Calculated properties

Compound & Method & Remark & Reaction energy (each species adsorbed separately) [eV] \\
\hline
loss of one H atom from adsorbed CH3C(C)CCH2 to the Ru(0001) surface, leaving CH3C(C)CCH* and H* & rev-vdW-DF2 & not checked against measurements & -0.32 \\